compound	space group	system	functional	remark	result
MgO	Fm-3m, No. 225	N-on-O substitution, total magnetic moment 1 μB for q = 0 and 0 μB for q = -1	HISS	this method missed its lab check	transition level ε(-/0) measured from the VBM 3.16 eV; transition level ε(-/0) measured down from the CBM 4.65 eV
Ga7AlAs8	F-43m	Re on Al's site, an ordered alloy	r2SCAN with HSE06 band edges	spin-orbit coupling matters here, and is left out; less sure for a partly filled d or f shell	transition level ε(0/+) measured from the VBM 0.32 eV; transition level ε(0/+) measured down from the CBM 1.16 eV
alpha-GaN	-	Be–Sc complex (Be(Ga)–Sc(Ga)), total magnetic moment 1 μB for q = 0 and 0 μB for q = -1	DD-r2SCAN	-	transition level ε(-/0) measured from the VBM 0.80 eV; transition level ε(-/0) measured down from the CBM 2.89 eV
ordered In0.75Al0.25As	P-43m, No. 215	Ag-on-Al substitution, atomically ordered alloy	r2SCAN+rVV10 with HSE06 band edges	spin-orbit coupling matters here, and is left out; less sure for a partly filled d or f shell	transition level ε(2-/-) measured from the VBM 0.58 eV; transition level ε(2-/-) measured down from the CBM 0.46 eV
monoclinic HfO2	P21/c	S on O's site next to a vacancy of O, on the O site with 3 Hf neighbours at a mean 2.08 Å and the O site with 3 Hf neighbours at a mean 2.08 Å, net spin 0 μB at charge 0 and 1 μB at charge -1, in a metastable form at charge 0	HSE	one charge is never the lowest (negative U)	transition level ε(-/0) measured from the VBM 5.34 eV; transition level ε(-/0) measured down from the CBM 0.38 eV
HfZrO4	P21	interstitial Pd, an ordered alloy	r2SCAN with HSE06 band edges	a lower state may be missing; less sure for a partly filled d or f shell; an unsure finite-size correction; a charge may not be stable; the host's gap may be too narrow	transition level ε(3+/4+) measured from the VBM 1.21 eV; transition level ε(3+/4+) measured down from the CBM 4.49 eV
GaAl7N8	Cm	K on Ga's site, an ordered alloy	HSE	the host's gap may be too narrow	transition level ε(2-/-) measured from the VBM 2.18 eV; transition level ε(2-/-) measured down from the CBM 3.05 eV
YAG (Y3Al5O12)	-	Cr-on-Al substitution, site 16a, first coordination shell 6 × O, average site–O distance 1.92 Å	HSE	less sure for a partly filled d or f shell; the host's gap may be too narrow; this method missed its lab check	transition level ε(0/+) measured from the VBM 1.61 eV; transition level ε(0/+) measured down from the CBM 4.68 eV
an extra Sr atom in amorphous AlN	-	mean over cells' lowest sites	r2SCAN+rVV10 on r2SCAN geometries	not checked against measurements; a learned potential made the glass; a charge between them is left out, as it didn't stay on the guest	transition level ε(0/2+) measured from the VBM 1.86 eV
an adatom of Mg on free-standing monolayer 2H-MoTe2	-	-	HSE	such values missed their lab check	transition level ε(0/+) measured from the VBM 0.61 eV; transition level ε(0/+) measured down from the CBM 0.96 eV; vacuum-aligned ε(+1/0) -4.61 eV
zinc-blende ZnS	F-43m	Te on S's site	r2SCAN with HSE06 band edges + a polaron self-interaction correction	may be too deep; the host's gap may be too narrow	transition level ε(0/+) measured from the VBM 0.25 eV; transition level ε(0/+) measured down from the CBM 3.13 eV
m-ZrO2	-	Ti-on-Zr substitution, total magnetic moment 1 μB for q = -1 and 2 μB for q = -2	DD-r2SCAN	-	transition level ε(2-/-) measured from the VBM 5.45 eV; transition level ε(2-/-) measured down from the CBM 0.56 eV